Simulation summary

Compound, System, Method, Remark, Classical barrier for hole capture at charge state +2 (configuration-coordinate diagram) [eV], "Eb (Marcus), hole capture, q = +2 [eV]"
baddeleyite-type HfO2, "interstitial C atom, spin magnetic moments of 1 and 0 μB in charge states +3 and +2, respectively, metastable in charge state +3", HISS, "one charge is never the lowest (negative U); the host also self-traps holes; such barriers missed their lab check, and real ones can be far lower", 0.01, 0.02